We ran DFT (r2SCAN) on an In atom (bonded to 5 O at 2.03 to 2.25 Å) in a-InGaZnO4 (low density, 5.24 g/cc) (defect-free quenched configuration #7) (remark: such values missed their lab check, which had only other elements; a learned potential made the glass) and found that its ¹¹⁵In C_Q is -261 MHz and its asymmetry parameter of the nuclear quadrupole interaction is 0.26.